First-principles data

BaNiSb2V (I-4m2) was studied in LDA, where its magnetic moment equals 0.21 μB/atom.

Mo2TaTi2 (R-3m) was studied in r²SCAN, where its density of electronic states g(E) within roughly 0.2 eV on either side of the Fermi level equals 1.079 states/eV per atom, its directionally averaged bare plasma frequency equals 4.036 eV, its ħω_p,ab equals 3.974 eV, its c-axis Drude plasma frequency equals 4.158 eV, its direction-averaged ρλ equals 9.833 10⁻¹⁶ Ω m² and its (ρλ)_ab equals 10.07 10⁻¹⁶ Ω m².

Cl2LiO4Sb3 (Amm2) (+1% biaxial strain in the (100) plane) was studied in GGA-PBEsol (remark: without LO-TO splitting), where its highest optical phonon frequency at Γ equals 557 cm-1.

Within PET-OMAD-S (machine-learned potential), ordered Mg0.4Zn0.6S0.6Te0.4 (R3m) (remark: without LO-TO splitting) is found to have a highest optical phonon frequency at Γ of 380 cm-1.

Cl6CsLaNa2 (R3) was studied in WC (remark: doubtful), where its reciprocal of the direction-averaged inverse hole effective mass equals 2.972 m0.

Within PET-OMAD-S (machine-learned potential), WC-type BRu (+3.6% biaxial strain in the (11-20) plane, other dimensions held) is found to have a softest optical mode frequency at q = 0 (negative if unstable) of 483.8 cm-1.

Within PET-MAD-S 1.6 (machine-learned potential), Rb2NaMgF6 (Fm-3m) is found to have a polycrystalline longitudinal sound velocity of 4.237 km/s, a shear sound speed (polycrystalline) of 2.208 km/s and a Debye temperature from elastic wave velocities of 297.6 K.

Within SevenNet-0 (machine-learned potential), Co2NiPt3Cu6 (C2/m) is found to have an E_f of 0.02 eV atom⁻¹.

Within GGA-PBEsol, CdK2S4Sn (I-42m) (+1% biaxial strain in the (110) plane) is found to have an energy difference ΔE with respect to the unstrained lattice of 0.946 meV/atom and a mean in-plane stress (negative in compression) of 0.602 GPa.

K2S4SnSr (I-42m) was studied in HLE16, where its reciprocal of the direction-averaged inverse hole effective mass equals 2.174 m0.

tetragonal NbO4Y (I41/a) (+0.75% uniaxial strain along [001]) was studied in r²SCAN, where its ε_s equals 18.4.

Within WC, Ag2MgSnTe4 (I-4) is found to have a mean atomic volume of 33.4 Å^3/atom.